{"formula": "α-aluminum(III) oxide", "case": "defect pair of Y at the Al position and La at the Al position, charge +2, spin 1, about C1 symmetry, nucleus: O with 3 Al at 1.87 to 2.01 Å and 1 O at 2.11 Å, with the most spin", "xc": "DD-PBE0 on HSE06 geometries", "isotropic ¹⁷O hyperfine coupling a [MHz]": -32.1, "axial ¹⁷O hyperfine coupling b (A∥ = a + 2b) [MHz]": -50.2, "quadrupole coupling eQVzz/h of ¹⁷O [MHz]": -10.4, "net spin on the atom (in its Voronoi cell) [electrons]": 0.615}
{"formula": "amorphous mixed oxide of indium, gallium and zinc in the atomic proportions 3:1:1", "case": "O atom (bonded to 2 In and 1 Ga; 2.73 Å from the defect) at interstitial H (charge -1; as a hydroxyl; nearest metals Zn at 2.5 Å, Ga at 2.7 Å, In at 2.7 Å, Zn at 2.7 Å and In at 2.9 Å)", "xc": "HSE06 on r2SCAN geometries", "remark": "such values missed their lab check; a learned potential made the glass; it may ionize in a larger cell; metals trap two of the electrons, and in HSE06 such forms are almost never as stable as charge +1", "quadrupole coupling C_Q of ¹⁷O [MHz]": 2.01}
{"formula": "reaction Rh(C2H4)2(acac)* → Rh(CH3C(O)CHC(CH2)O)(C2H4)2* + H* on Rh(111) precovered with 5.1 C2H5 per nm²", "case": "1.57 nm² cell, acac: acetylacetonate", "xc": "r2SCAN+rVV10//rev-vdW-DF2", "remark": "the same calculation in rev-vdW-DF2 missed its lab check on clean surfaces' barriers; the barrier may be too high, as the path starts above the reactants' lowest state; the slab's lower magnetic state isn't used; it binds differently on the clean surface", "energy of the transition state less that on the clean surface, both relative to the gas [eV]": 3.24}
{"formula": "gallium monophosphide", "case": "Cu at the Ga position, total magnetization (μB): 1 for q = -1, 0 for q = -2", "xc": "r2SCAN + one-dimensional multiphonon theory with HSE06 coupling", "remark": "from an extrapolated curve; other routes probably dominate; such values missed their lab check badly, and real capture can be far faster", "direct multiphonon capture cross-section at 300 K (hole capture at charge -2) [cm²]": 1.3e-20}
{"formula": "amorphous mixed oxide of indium, gallium and zinc in the atomic proportions 2:1:1", "case": "In atom (bonded to 6 O; 3.99 Å from the defect) at an O vacancy holding one H (charge -1; as H on metal; the missing O was bonded to 2 In and 1 Ga; nearest metals In at 2.0 Å, In at 2.1 Å, Ga at 2.1 Å, Zn at 2.7 Å and Zn at 3.2 Å)", "xc": "HSE06 on r2SCAN geometries", "remark": "such values missed their lab check, which had only other elements; a learned potential made the glass; it may ionize in a larger cell; metals trap two of the electrons, and in HSE06 such forms are almost never as stable as charge +1", "quadrupole coupling C_Q of ¹¹⁵In [MHz]": -157}
{"formula": "low-cristobalite SiO2(101) (single-silanol coverage: 4.9 nm⁻²)", "case": "band of the C-C stretch of CH bonded to two C and Ir (mixed with the scissor of CH2 bonded to two C; bend of CH bonded to two C and Ir; one mode per cell) at the reacting site after the step O-H* + Ir(MeCp)(chd) → O-Ir(chd)* + MeCpH (chd = 1,3-cyclohexadiene), in-plane cell area of 1.6 nm²", "xc": "rev-vdW-DF2", "remark": "the product may have lower forms", "mean length of the stretching bonds [Å]": 1.428}
{"formula": "the aqueous cleavage of the Sc-N bond of ScF2(H2O)-NHSc(OH)2(H2O) (a cluster model of ScN) by OH⁻", "case": "3 further explicit waters, etchant at 1 mol/L, hydrolysis", "xc": "ωB97M-V/SMD//B3LYP-D4", "remark": "this method missed its lab check; the change with temperature is unreliable; the metal has fewer neighbors than in many solids, so may react far more easily than its film; the metal may hold too few waters; ωB97M-V's barriers on metals are below measured ones; forms with a further bridge, which can be much lower, were left out", "Gibbs energy barrier at 80 °C (largest rise from the reactants or any minimum reached first) [kJ/mol]": 44.9, "log10 of the Eyring rate per bond in s⁻¹ (80 °C, 1 mol/L of etchant)": 6.2}
{"formula": "beta-trisilicon tetranitride", "sg": "P63/m", "case": "vanadium at the Si position, charge -2, spin 3/2, about Cs symmetry, nucleus: V with 4 N at 1.98 to 2.00 Å, part of the defect and with the most spin", "xc": "PBEsol on HSE06 geometries", "net spin on the atom (in its Voronoi cell) [electrons]": 2.296}